First-principles data

rhombohedral HgInPSe (space group R3m, no. 160)
functional: PET-MAD-S 1.6 (machine-learned potential)
shear modulus (Hill average): 22.27 GPa
Young's modulus (Hill average): 59.11 GPa
elastic constant C11: 88.76 GPa
elastic constant C12: 39.32 GPa
elastic constant C13: 36.62 GPa
elastic constant C33: 113.2 GPa

GaAl2InAs2PSb (space group Pm)
functional: PET-OMat-S (machine-learned potential)
shear modulus (Hill average): 33.05 GPa
Young's modulus (Hill average): 82.95 GPa
highest zone-centre vibration of the computed cell: 391.5 cm⁻¹
energy of mixing from GaAl3As2PSb and GaIn3As2PSb in the Pm structure: 1.501 meV/atom
Poisson's ratio (Hill average): 0.255
Vickers hardness (empirical estimate): 4.990 GPa

trigonal In6P3AsSb2 (space group P3m1, no. 156)
functional: SG4
shear modulus (Hill average): 23.53 GPa
Young's modulus (Hill average): 61.75 GPa
elastic constant C11: 89.54 GPa
elastic constant C12: 40.04 GPa
elastic constant C13: 32.68 GPa
elastic constant C33: 102.8 GPa

BaNi2Si (space group Pmmn)
functional: SevenNet-l3i5 (machine-learned potential)
shear modulus (Hill average): 22.75 GPa
Young's modulus (Hill average): 60.62 GPa
Poisson's ratio (Hill average): 0.332
longitudinal speed of sound in a polycrystal: 3.938 km/s
transverse speed of sound in a polycrystal: 1.974 km/s
elastic Debye temperature: 242.4 K

monoclinic In5N3As2 (space group C2, no. 5)
functional: GGA-PBEsol
shear modulus (Hill average): 36.91 GPa
Young's modulus (Hill average): 97.70 GPa
Poisson's ratio (Hill average): 0.324
Vickers hardness (empirical estimate): 5.573 GPa
longitudinal speed of sound in a polycrystal: 4.671 km/s
transverse speed of sound in a polycrystal: 2.386 km/s

monoclinic NaInZrSe3 (space group P21/m, no. 11)
functional: GGA-PBEsol
shear modulus (Hill average): 22.19 GPa
Young's modulus (Hill average): 54.50 GPa
Poisson's ratio (Hill average): 0.228
longitudinal speed of sound in a polycrystal: 3.455 km/s
transverse speed of sound in a polycrystal: 2.051 km/s
elastic Debye temperature: 233.0 K

monoclinic HfZrTi2N2 (space group Pm, no. 6)
functional: PET-MAD-S 1.6 (machine-learned potential)
shear modulus (Hill average): 109.2 GPa
Young's modulus (Hill average): 272.0 GPa
Poisson's ratio (Hill average): 0.245
longitudinal speed of sound in a polycrystal: 6.435 km/s
transverse speed of sound in a polycrystal: 3.739 km/s
elastic Debye temperature: 513.2 K

ZnIn2SnN4 (space group I-4)
functional: GGA-PBEsol
shear modulus (Hill average): 58.67 GPa
Young's modulus (Hill average): 154.6 GPa
elastic constant C11: 185.1 GPa
elastic constant C12: 122.1 GPa
elastic constant C13: 119.5 GPa
elastic constant C33: 181.1 GPa

SrCa2P2 (space group P-3m1)
functional: SevenNet-l3i5 (machine-learned potential)
shear modulus (Hill average): 21.52 GPa
Young's modulus (Hill average): 54.50 GPa
elastic constant C11: 72.34 GPa
elastic constant C12: 34.18 GPa
elastic constant C13: 25.41 GPa
elastic constant C33: 46.95 GPa

monoclinic MgZnGe2O6 (space group C2/c, no. 15)
functional: GGA-PBEsol
shear modulus (Hill average): 53.92 GPa
Young's modulus (Hill average): 137.8 GPa
highest zone-centre vibration of the computed cell: 814.6 cm⁻¹
energy of mixing from MgGeO3 and ZnGeO3 in the C2/c structure: -2.173 meV/atom
Poisson's ratio (Hill average): 0.277
longitudinal speed of sound in a polycrystal: 5.943 km/s

orthorhombic AlCoRhNi (space group Pmmm, no. 47)
functional: SevenNet-0 (machine-learned potential)
shear modulus (Hill average): 54.58 GPa
Young's modulus (Hill average): 147.4 GPa
Poisson's ratio (Hill average): 0.350
longitudinal speed of sound in a polycrystal: 5.327 km/s
transverse speed of sound in a polycrystal: 2.557 km/s
elastic Debye temperature: 370.7 K

monoclinic HfTaZrSi6 (space group P2, no. 3)
functional: PET-OMAD-S (machine-learned potential)
shear modulus (Hill average): 96.53 GPa
Young's modulus (Hill average): 236.6 GPa
Poisson's ratio (Hill average): 0.226
longitudinal speed of sound in a polycrystal: 6.059 km/s
transverse speed of sound in a polycrystal: 3.606 km/s
elastic Debye temperature: 477.9 K

trigonal Ge2SnS2Te (space group P3m1, no. 156)
functional: PET-MAD-S 1.6 (machine-learned potential)
shear modulus (Hill average): 18.94 GPa
Young's modulus (Hill average): 46.42 GPa
elastic constant C11: 76.30 GPa
elastic constant C12: 23.12 GPa
elastic constant C13: 21.85 GPa
elastic constant C33: 22.10 GPa

Cd2SnSeS3 (space group Cm)
functional: GGA-PBEsol
shear modulus (Hill average): 13.07 GPa
Young's modulus (Hill average): 33.77 GPa
highest zone-centre vibration of the computed cell: 335.6 cm⁻¹
energy of mixing from Cd2SnSe4 and Cd2SnS4 in the I-42m structure: 0.958 meV/atom
Poisson's ratio (Hill average): 0.292
longitudinal speed of sound in a polycrystal: 3.094 km/s

monoclinic Al6TeSe5 (space group C2/m, no. 12)
functional: SevenNet-l3i5 (machine-learned potential)
shear modulus (Hill average): 32.77 GPa
Young's modulus (Hill average): 83.42 GPa
highest zone-centre vibration of the computed cell: 286.3 cm⁻¹
energy of mixing from AlTe and AlSe in the Fm-3m structure: 2.416 meV/atom
Poisson's ratio (Hill average): 0.273
longitudinal speed of sound in a polycrystal: 4.817 km/s

monoclinic HgZn2Te3 (space group C2, no. 5)
functional: Stillinger-Weber (force field)
remark: doubtful
shear modulus (Hill average): 14.74 GPa
Young's modulus (Hill average): 41.28 GPa
Poisson's ratio (Hill average): 0.401
longitudinal speed of sound in a polycrystal: 3.563 km/s
transverse speed of sound in a polycrystal: 1.452 km/s
elastic Debye temperature: 160.6 K

orthorhombic Ba2PbSrO4 (space group Cmmm, no. 65)
functional: MACE-MPA-0 (machine-learned potential)
shear modulus (Hill average): 38.71 GPa
Young's modulus (Hill average): 98.98 GPa
highest zone-centre vibration of the computed cell: 390.2 cm⁻¹
Poisson's ratio (Hill average): 0.279
longitudinal speed of sound in a polycrystal: 4.381 km/s
transverse speed of sound in a polycrystal: 2.428 km/s

trigonal Cd2Hg2Se3Te (space group P3m1, no. 156)
functional: GGA-PBEsol
shear modulus (Hill average): 13.70 GPa
Young's modulus (Hill average): 37.53 GPa
elastic constant C11: 67.10 GPa
elastic constant C12: 41.97 GPa
elastic constant C13: 33.92 GPa
elastic constant C33: 79.00 GPa

rhombohedral SrBi2ZrO6 (space group R3, no. 146)
functional: SevenNet-0 (machine-learned potential)
shear modulus (Hill average): 12.71 GPa
Young's modulus (Hill average): 35.85 GPa
elastic constant C11: 110.3 GPa
elastic constant C12: 85.60 GPa
elastic constant C13: 40.13 GPa
elastic constant C33: 78.69 GPa

cubic MnV4W (space group F-43m, no. 216)
functional: MACE-MPA-0 (machine-learned potential)
shear modulus (Hill average): 69.21 GPa
Young's modulus (Hill average): 180.5 GPa
elastic constant C11: 241.8 GPa
elastic constant C12: 109.1 GPa
elastic constant C44: 71.18 GPa
Poisson's ratio (Hill average): 0.304

monoclinic Ba3Sr2SnS6 (space group C2, no. 5)
functional: GGA-PBEsol
shear modulus (Hill average): 26.36 GPa
Young's modulus (Hill average): 66.75 GPa
Poisson's ratio (Hill average): 0.266
longitudinal speed of sound in a polycrystal: 4.380 km/s
transverse speed of sound in a polycrystal: 2.473 km/s

hexagonal TiRhAs (space group P-62m, no. 189)
functional: PET-OMat-S (machine-learned potential)
shear modulus (Hill average): 56.83 GPa
Young's modulus (Hill average): 153.8 GPa
elastic constant C11: 254.7 GPa
elastic constant C12: 139.9 GPa
elastic constant C13: 144.9 GPa
elastic constant C33: 213.3 GPa

cubic MgY2Zn (space group Fm-3m, no. 225)
functional: MACE-MPA-0 (machine-learned potential)
shear modulus (Hill average): 27.06 GPa
Young's modulus (Hill average): 67.49 GPa
elastic constant C11: 64.81 GPa
elastic constant C12: 34.28 GPa
elastic constant C44: 39.70 GPa
Poisson's ratio (Hill average): 0.247

HfPdCu4 (space group F-43m)
functional: MACE-MPA-0 (machine-learned potential)
shear modulus (Hill average): 66.15 GPa
Young's modulus (Hill average): 174.0 GPa
elastic constant C11: 241.5 GPa
elastic constant C12: 115.1 GPa
elastic constant C44: 68.19 GPa
Poisson's ratio (Hill average): 0.316